Simulation summary

[r2SCAN meta-GGA] La2Ga3Al3 [Pm]: orbital-resolved DOS at EF for La 5d (eV⁻¹ per La atom) = 0.43, orbital-resolved DOS at EF for La 4f (eV⁻¹ per La atom) = 0.068, orbital-resolved DOS at EF for Ga 4s (eV⁻¹ per Ga atom) = 0.018, orbital-resolved DOS at EF for Ga 4p (eV⁻¹ per Ga atom) = 0.19, orbital-resolved DOS at EF for Al 3p (eV⁻¹ per Al atom) = 0.21
[r2SCAN meta-GGA] HfZrP2 [P63mc]: orbital-resolved DOS at EF for Hf 5d (eV⁻¹ per Hf atom) = 0.43, orbital-resolved DOS at EF for Zr 4d (eV⁻¹ per Zr atom) = 0.55, orbital-resolved DOS at EF for P 3p (eV⁻¹ per P atom) = 0.049
[r2SCAN meta-GGA] EuMnNH2 [P4/mmm]: orbital-resolved DOS at EF for Eu 5d (eV⁻¹ per Eu atom) = 0.12, orbital-resolved DOS at EF for Eu 4f (eV⁻¹ per Eu atom) = 1.00, orbital-resolved DOS at EF for Mn 3d (eV⁻¹ per Mn atom) = 0.72, orbital-resolved DOS at EF for N 2p (eV⁻¹ per N atom) = 0.17, orbital-resolved DOS at EF for H 1s (eV⁻¹ per H atom) = 0.044
[r2SCAN meta-GGA] La2CuGe3 [P-6m2]: orbital-resolved DOS at EF for La 5d (eV⁻¹ per La atom) = 0.53, orbital-resolved DOS at EF for La 4f (eV⁻¹ per La atom) = 0.069, orbital-resolved DOS at EF for Cu 3d (eV⁻¹ per Cu atom) = 0.086, orbital-resolved DOS at EF for Ge 4s (eV⁻¹ per Ge atom) = 0.039, orbital-resolved DOS at EF for Ge 4p (eV⁻¹ per Ge atom) = 0.23
[r2SCAN meta-GGA] La6Mg5Al [Cmmm]: orbital-resolved DOS at EF for La 5d (eV⁻¹ per La atom) = 1.38, orbital-resolved DOS at EF for La 4f (eV⁻¹ per La atom) = 0.13, orbital-resolved DOS at EF for Al 3p (eV⁻¹ per Al atom) = 0.71
[r2SCAN meta-GGA] Zr3TiSb2P2 [P3m1]: orbital-resolved DOS at EF for Zr 4d (eV⁻¹ per Zr atom) = 0.47, orbital-resolved DOS at EF for Ti 3d (eV⁻¹ per Ti atom) = 0.58, orbital-resolved DOS at EF for Sb 5s (eV⁻¹ per Sb atom) = 0.006, orbital-resolved DOS at EF for Sb 5p (eV⁻¹ per Sb atom) = 0.046, orbital-resolved DOS at EF for P 3p (eV⁻¹ per P atom) = 0.024
[r2SCAN meta-GGA] Ni5Pd [Pmmn]: orbital-resolved DOS at EF for Ni 3d (eV⁻¹ per Ni atom) = 1.25, orbital-resolved DOS at EF for Pd 4d (eV⁻¹ per Pd atom) = 0.49
[r2SCAN meta-GGA] Ni3Ga2S2 [R-3m]: orbital-resolved DOS at EF for Ni 3d (eV⁻¹ per Ni atom) = 0.67, orbital-resolved DOS at EF for Ga 4s (eV⁻¹ per Ga atom) = 0.14, orbital-resolved DOS at EF for Ga 4p (eV⁻¹ per Ga atom) = 0.14, orbital-resolved DOS at EF for S 3p (eV⁻¹ per S atom) = 0.32
[r2SCAN meta-GGA] CaHf4N5 [R-3m]: orbital-resolved DOS at EF for Ca 3d (eV⁻¹ per Ca atom) = 0.14, orbital-resolved DOS at EF for Hf 5d (eV⁻¹ per Hf atom) = 0.46, orbital-resolved DOS at EF for N 2p (eV⁻¹ per N atom) = 0.086
[r2SCAN meta-GGA] Ag4BiSb [F-43m]: orbital-resolved DOS at EF for Ag 4d (eV⁻¹ per Ag atom) = 0.035, orbital-resolved DOS at EF for Bi 6s (eV⁻¹ per Bi atom) = 0.024, orbital-resolved DOS at EF for Bi 6p (eV⁻¹ per Bi atom) = 0.58, orbital-resolved DOS at EF for Sb 5s (eV⁻¹ per Sb atom) = 0.042, orbital-resolved DOS at EF for Sb 5p (eV⁻¹ per Sb atom) = 0.57
[r2SCAN meta-GGA] SrYMg2Ni8 [R3m]: orbital-resolved DOS at EF for Sr 4d (eV⁻¹ per Sr atom) = 0.45, orbital-resolved DOS at EF for Y 4d (eV⁻¹ per Y atom) = 0.51, orbital-resolved DOS at EF for Ni 3d (eV⁻¹ per Ni atom) = 0.94
[r2SCAN meta-GGA] MoFe4Al3 [P4/mmm]: orbital-resolved DOS at EF for Mo 4d (eV⁻¹ per Mo atom) = 0.42, orbital-resolved DOS at EF for Fe 3d (eV⁻¹ per Fe atom) = 0.80, orbital-resolved DOS at EF for Al 3p (eV⁻¹ per Al atom) = 0.14
[r2SCAN+U] Cr3O5 [C2/c]: orbital-resolved DOS at EF for Cr 3d (eV⁻¹ per Cr atom) = 0.18, orbital-resolved DOS at EF for O 2p (eV⁻¹ per O atom) = 0.10
[r2SCAN meta-GGA] Ti4Al3 [P6/mmm]: orbital-resolved DOS at EF for Ti 3d (eV⁻¹ per Ti atom) = 0.75, orbital-resolved DOS at EF for Al 3p (eV⁻¹ per Al atom) = 0.096
[r2SCAN meta-GGA] Yb2Cd(BO3)2 [C2/m]: orbital-resolved DOS at EF for Yb 5d (eV⁻¹ per Yb atom) = 0.005, orbital-resolved DOS at EF for Yb 4f (eV⁻¹ per Yb atom) = 2.07, orbital-resolved DOS at EF for Cd 4d (eV⁻¹ per Cd atom) = 0.00, orbital-resolved DOS at EF for B 2p (eV⁻¹ per B atom) = 0.001, orbital-resolved DOS at EF for O 2p (eV⁻¹ per O atom) = 0.004
[r2SCAN+rVV10] AgBi3 [Imm2]: orbital-resolved DOS at EF for Ag 4d (eV⁻¹ per Ag atom) = 0.054, orbital-resolved DOS at EF for Bi 6s (eV⁻¹ per Bi atom) = 0.031, orbital-resolved DOS at EF for Bi 6p (eV⁻¹ per Bi atom) = 0.48
[r2SCAN meta-GGA] Hf3V2Al6 [Pmmn]: orbital-resolved DOS at EF for Hf 5d (eV⁻¹ per Hf atom) = 0.72, orbital-resolved DOS at EF for V 3d (eV⁻¹ per V atom) = 0.83, orbital-resolved DOS at EF for Al 3p (eV⁻¹ per Al atom) = 0.17
[r2SCAN meta-GGA] YNiZn3 [P2_1/m]: orbital-resolved DOS at EF for Y 4d (eV⁻¹ per Y atom) = 1.20, orbital-resolved DOS at EF for Ni 3d (eV⁻¹ per Ni atom) = 0.60, orbital-resolved DOS at EF for Zn 3d (eV⁻¹ per Zn atom) = 0.013
[r2SCAN meta-GGA] La4Pd5Cu2 [P2/m]: orbital-resolved DOS at EF for La 5d (eV⁻¹ per La atom) = 0.72, orbital-resolved DOS at EF for La 4f (eV⁻¹ per La atom) = 0.061, orbital-resolved DOS at EF for Pd 4d (eV⁻¹ per Pd atom) = 0.13, orbital-resolved DOS at EF for Cu 3d (eV⁻¹ per Cu atom) = 0.088
[r2SCAN meta-GGA] Ba2CuGa7 [P4mm]: orbital-resolved DOS at EF for Ba 5d (eV⁻¹ per Ba atom) = 0.31, orbital-resolved DOS at EF for Cu 3d (eV⁻¹ per Cu atom) = 0.11, orbital-resolved DOS at EF for Ga 4s (eV⁻¹ per Ga atom) = 0.043, orbital-resolved DOS at EF for Ga 4p (eV⁻¹ per Ga atom) = 0.26
[r2SCAN meta-GGA] La2Rh3IrAs4 [P-4m2]: orbital-resolved DOS at EF for La 5d (eV⁻¹ per La atom) = 0.53, orbital-resolved DOS at EF for La 4f (eV⁻¹ per La atom) = 0.11, orbital-resolved DOS at EF for Rh 4d (eV⁻¹ per Rh atom) = 0.53, orbital-resolved DOS at EF for Ir 5d (eV⁻¹ per Ir atom) = 0.82, orbital-resolved DOS at EF for As 4s (eV⁻¹ per As atom) = 0.038, orbital-resolved DOS at EF for As 4p (eV⁻¹ per As atom) = 0.31
[r2SCAN meta-GGA] MgPdCuGe [F-43m]: orbital-resolved DOS at EF for Pd 4d (eV⁻¹ per Pd atom) = 0.20, orbital-resolved DOS at EF for Cu 3d (eV⁻¹ per Cu atom) = 0.081, orbital-resolved DOS at EF for Ge 4s (eV⁻¹ per Ge atom) = 0.11, orbital-resolved DOS at EF for Ge 4p (eV⁻¹ per Ge atom) = 0.45
[r2SCAN meta-GGA] Ba5In2Sn5 [C2/m]: orbital-resolved DOS at EF for Ba 5d (eV⁻¹ per Ba atom) = 0.13, orbital-resolved DOS at EF for In 5s (eV⁻¹ per In atom) = 0.044, orbital-resolved DOS at EF for In 5p (eV⁻¹ per In atom) = 0.060, orbital-resolved DOS at EF for Sn 5s (eV⁻¹ per Sn atom) = 0.016, orbital-resolved DOS at EF for Sn 5p (eV⁻¹ per Sn atom) = 0.24
[r2SCAN meta-GGA] SrNiSn [C2/m]: orbital-resolved DOS at EF for Sr 4d (eV⁻¹ per Sr atom) = 0.40, orbital-resolved DOS at EF for Ni 3d (eV⁻¹ per Ni atom) = 0.64, orbital-resolved DOS at EF for Sn 5s (eV⁻¹ per Sn atom) = 0.044, orbital-resolved DOS at EF for Sn 5p (eV⁻¹ per Sn atom) = 0.53